First-principles data

Compound, Space group, System, Functional, Solution energy of Cd on the Ga site [eV], E_sol(Cd_Ga) at the solubility limit [eV], Misfit volume of substitutional cadmium on the gallium sublattice [Å³]
Zr3GaC2, P63/mmc, dilute Cd solute, DFT (PBEsol), 0.18, 0.30, 3.4